compound & space group & system & functional & result \\
\hline
K2Li2SnTe4 & Fmm2 & under biaxial strain of +2.4% in the (001) plane & DFT-r2SCAN & first-shell Sn bond distance (max.) 2.789 Å; out-of-plane strain normal to (001) -0.734 % \\
α-WSnO4 & - & under biaxial strain of +2.25% in the (100) plane & DFT-HSE06 & first-shell Sn bond distance (max.) 2.386 Å; out-of-plane strain normal to (100) -1.104 % \\
SnNb2O6 & C2/c & -3% biaxial strain in the (001) plane & DFT-r2SCAN & first-shell Sn bond distance (max.) 2.387 Å; out-of-plane strain normal to (001) 2.511 % \\
ordered Si0.5Sn0.5 & Cm & P = 1.5 GPa & DFT-r2SCAN & first-shell Sn bond distance (max.) 2.801 Å; volume strain εV -2.242 % \\
ordered Sn1.5Si1.5Pb & Amm2 & P = 3 GPa & DFT-r2SCAN & first-shell Sn bond distance (max.) 2.859 Å; volume strain εV -5.332 % \\
SnSi4C & Imm2 & P = 12 GPa & DFT-r2SCAN & first-shell Sn bond distance (max.) 2.188 Å; volume strain εV -9.574 % \\